At the rev-vdW-DF2 level, the reaction IrO(MeCp)* → Ir(MeCp)* + O* on Ir(111) shows a r(Ir···O) of the scissile bond in the transition structure of 2.43 angstrom, a ν‡ (magnitude of the imaginary frequency, fixed slab) of 255 1/cm, a Q_ads^TS (Bader, net) of -0.29 e and a ΔE_ZPE‡ for the forward reaction of 0.01 eV.